Computed values

Q: What does r2SCAN+rVV10 give for a top Y atom (originally bonded to 5 O) carrying 1 acac (the surface has 1 H on its O atoms) on bare bixbyite Y2O3(111) (1.94 nm² cell) (remark: a state may be metastable)?
A: The net Bader charge on the Y atom is 2.21 e, the overall QTAIM (Bader) charge of the ligands is -0.88 e, the outward atomic displacement of Y is 0.02 Å, the shortest bond distance from the Y atom to the surface is 2.19 Å and the number of remaining Y–surface bonds is 5.